Simulation summary

PBEsol run on (101̄0)-oriented hcp Hf surface [P6₃/mmc], 13.7 Å thin film finished: surface energy γ = 2.06 J/m²
PBEsol run on GaIn₅TeSe₅, sheet finished: mean nearest-neighbour (NN) spacing = 2.615 Å, thickness between the outermost atoms = 5.551 Å, unit-cell parameter a = 3.991 Å, unit cell dimension b = 20.75 Å, average distance between Se and its 3 nearest neighbours = 2.622 Å, average distance between Te and its 3 nearest neighbours = 2.748 Å
PBE run on diamond (C), point defect O_C, sublattice concentration 1/32 finished: unit-cell parameter a = 3.599 Å, average distance from the dopant site to its 4 nearest neighbors = 1.746 Å, per-atom volume change ΔV/V_0 = 2.370 %
LDA run on cubic SnTe finished: heat of formation = -0.29 eV/atom; vs expt.: formation enthalpy -0.315 eV/atom (298 K)